Calculated properties

metal-insulator-metal stack (amorphous SiO2, Mo(110) electrodes, O excess of 1.8 atoms/nm²), La on Mo's site (1.6 Å into the amorphous SiO2 from the electrode's outer plane; nearest its centre are La at 0.0 Å, O at 2.2 Å and O at 2.5 Å) in a stack | PBEsol on r2SCAN geometries (remark: atoms' shifts narrowly missed their lab check; one small model of the interface; the stack has a lower, rebuilt form; includes a wider rearrangement of the stack; atoms move off their sites) | change in initial-state Mo 3d binding energy caused by the defect at one atom 3.1 Å from its centre -0.40 eV | change in initial-state Si 2p binding energy caused by the defect at one atom 3.2 Å from its centre 0.44 eV | change in initial-state O 1s binding energy caused by the defect at one atom 3.3 Å from its centre 0.48 eV | change in initial-state Mo 3d binding energy caused by the defect at one atom 3.4 Å from its centre -0.26 eV | change in initial-state Mo 3d binding energy caused by the defect at one atom 3.5 Å from its centre -0.07 eV | change in initial-state Si 2p binding energy caused by the defect at one atom 3.5 Å from its centre 0.22 eV